Simulation summary

At the r²SCAN level, tetragonal CrIr4Rh2Pd (P-4m2, #115) (remark: doubtful) shows an energy of mixing from CrRh6Pd and CrIr6Pd in the P4/mmm structure of -9.474 meV/atom.